Simulation summary

We ran PBEsol on LuCuSi in No. 186 and found that its density of states within about 0.2 eV of the Fermi level is 0.196 states/eV per atom.

We ran PET-MAD-S 1.6 (machine-learned potential) on YPdIn in No. 189 and found that its volume is 21.8 Å³/atom.

We ran PBEsol+SOC on Lu4Ir2AgAuC2 in No. 139 and found that its volume is 17.5 Å³/atom.

We ran HSE06 on Ti2PtCuAl2 in P-6m2 and found that its volume is 15.0 Å³/atom.

We ran HSE06+D3(BJ) on InGaS3 in No. 36 (-1% strain applied along the [100] axis) and found that its lowest optical phonon at the zone centre (negative if imaginary) is 44.33 cm⁻¹.

When Sc3GaInN5 in Imm2 is calculated with PBEsol, the volume is 11.1 Å³/atom.

We ran r2SCAN on SnCd3SSe3 in No. 160 (keeping the SnGe3SSe3 lattice) (remark: doubtful: it relaxed to a cell whose proportions differ from the given one's by over 8%) and found that its density of states within about 0.2 eV of the Fermi level is 0.097 states/eV per atom.

When Ti4Pt4GeSi3 in No. 121 is calculated with PBEsol, the energy of formation is -0.97 eV/atom.

When MgLaRu2Ge2 in No. 99 is calculated with PBEsol, the density of states within about 0.2 eV of the Fermi level is 0.433 states/eV per atom, the shear modulus (Hill average) is 44.47 GPa, the Young's modulus (Hill average) is 115.5 GPa, the elastic constant C11 is 195.9 GPa, the elastic constant C12 is 69.99 GPa and the elastic constant C13 is 54.62 GPa.

When Ti3RuAl3Sn2 in No. 189 is calculated with PBEsol, the energy of formation is -0.35 eV/atom.

When LaCeNi2O6 in No. 155 is calculated with PBEsol (remark: doubtful: the average over energy may be far from the value at the Fermi level itself, and can even change the other way), the density of states within about 0.4 eV of the Fermi level is 1.262 states/eV per atom.

We ran HSE06 on Ti4ZnPt in No. 65 and found that its density of states within about 0.4 eV of the Fermi level is 0.581 states/eV per atom, its highest zone-centre vibration of the computed cell is 318.7 cm⁻¹ and its energy of mixing from Ti2Pt and Ti2Zn in the I4/mmm structure is -0.771 meV/atom.

We ran HSE03+SOC on HfTi2S6 in No. 162 and found that its theoretical smallest direct gap is 1.378 eV.

When LaAgGa2Al in I-4m2 is calculated with PET-OMat-S (machine-learned potential), the volume is 20.8 Å³/atom.

We ran PET-OMat-S (machine-learned potential) on ordered Ge2.5Si0.5N4 in No. 216 ((111) biaxial strain, ε = +1.5%) and found that its mean lattice thermal conductivity at 300 K is 25.78 W/(m K), its lattice thermal conductivity across the c axis at 300 K is 25.29 W/(m K), its lattice thermal conductivity along the c axis at 300 K is 26.75 W/(m K) and its mean lattice thermal conductivity at 300 K with a single isotope of each element is 27.00 W/(m K).

When SnPb3Se3Te in No. 160 is calculated with PBEsol (remark: doubtful), the mean electronic relative permittivity is 14.09 and the long-wavelength refractive index (mean over directions) is 3.754.

When Fr2MoCuI6 in No. 225 (pressure: 1.5 GPa) is calculated with PBE0 (remark: not the ground state; without LO-TO splitting), the top optical phonon is 182 cm-1.

We ran PET-OMAD-S (machine-learned potential) on V5Pd in Cmmm and found that its bulk modulus is 189 GPa.

We ran HSE06 on AlGa3N3P in No. 8 and found that its theoretical band gap is 0.51 eV.

When ordered Mg0.2Cd0.8Se in No. 160 is calculated with PBEsol, the energy of formation is -0.70 eV/atom.

When MgVI4 in R-3m (+3.6% uniaxial strain along [11-20], other dimensions held) is calculated with optB88-vdW+U, the net moment is 0.50 μB/atom.

When chromium(II) pyrophosphate in No. 12 is calculated with G0W0+BSE (remark: not the ground state), the binding energy of the lowest direct exciton is 4.822 eV.

When LaAuS2 in Pmma is calculated with HSE06, the volume is 25.4 Å³/atom.

When Sc6O in No. 162 is calculated with r2SCAN+D3(BJ)-ATM, the density of states within about 0.2 eV of the Fermi level is 1.419 states/eV per atom.